First-principles data

NbWGe<sub>2</sub>Si<sub>2</sub> (C2/m), (100) slab, 16.3 Å thick; DFT-PBEsol; average DOS within approximately ±0.2 eV of the Fermi level 0.468 states/eV per atom
Ta2NiGe (P21/m), (010) surface, 7.2 Å film; HISS+SOC; average DOS within approximately ±0.2 eV of the Fermi level 0.577 states/eV per atom
BaIrAs<sub>2</sub> (Cmcm), (100) slab, 11.5 Å thick; hybrid DFT (HSE06); average DOS within approximately ±0.2 eV of the Fermi level 0.333 states/eV per atom
MgPd5Al4 (P4/mmm), (110) surface, 6.4 Å film; DFT-PBEsol; average DOS within approximately ±0.2 eV of the Fermi level 0.360 states/eV per atom
Ti<sub>2</sub>NbCN<sub>2</sub> (I4mm), (110) slab, 8.6 Å thick; WC; average DOS within approximately ±0.2 eV of the Fermi level 0.395 states/eV per atom
Hf6Zn7 (R-3m), (10-11) surface, 13.3 Å film; DFT-PBEsol; average DOS within approximately ±0.2 eV of the Fermi level 0.944 states/eV per atom
Zr<sub>3</sub>CoGe<sub>2</sub> (Pnma), (001) slab, 5.2 Å thick; DFT (LDA); average DOS within approximately ±0.2 eV of the Fermi level 0.843 states/eV per atom
Zr<sub>3</sub>RuFe<sub>2</sub> (P4/mmm); DFT (r2SCAN); average DOS within approximately ±0.2 eV of the Fermi level 0.724 states/eV per atom; spin polarization P close to the Fermi level -34.17 %; largest local magnetic moment (spin contribution) 1.912 Bohr magnetons
Ag5Al (P-62m), (10-10) surface, 17.1 Å film; DFT-PBEsol; average DOS within approximately ±0.2 eV of the Fermi level 0.316 states/eV per atom
AlSnS<sub>2</sub> (I4/mcm), (100) slab, 3.9 Å thick; DFT (r2SCAN) (remark: doubtful); average DOS within approximately ±0.2 eV of the Fermi level 0.381 states/eV per atom
Zr<sub>3</sub>Fe (Cmcm), (100) slab, 6.5 Å thick; HSEsol (remark: doubtful: the cells may be in different spin or electronic states, so their differences needn't come from the stated change); average DOS within approximately ±0.2 eV of the Fermi level 0.618 states/eV per atom
BaIr<sub>4</sub>Si<sub>4</sub> (I4/m); r²SCAN+SOC; average DOS within approximately ±0.2 eV of the Fermi level 0.308 states/eV per atom
CaPtAl (P4/nmm), (100) slab, 6.3 Å thick; hybrid DFT (HSE06) (remark: doubtful); average DOS within approximately ±0.2 eV of the Fermi level 0.302 states/eV per atom
tetragonal Cs<sub>2</sub>AgF<sub>4</sub>, (001) slab, 14.4 Å thick; optPBE-vdW; average DOS within approximately ±0.2 eV of the Fermi level 0.464 states/eV per atom
ZnBi<sub>2</sub>O<sub>6</sub> (P-31m); PBEsol+U; average DOS within approximately ±0.2 eV of the Fermi level 0.317 states/eV per atom
BaFeRhAs2 (I-4m2), (100) surface, 7.9 Å film; WC; average DOS within approximately ±0.2 eV of the Fermi level 0.680 states/eV per atom; spin polarization P close to the Fermi level -30.29 %; largest local magnetic moment (spin contribution) 2.033 Bohr magnetons